* Ir1 Rh2 Sc3 Sn3 (space group P-62m), (10-10) slab, d_slab = 12.8 Å: TM work function 4.09 eV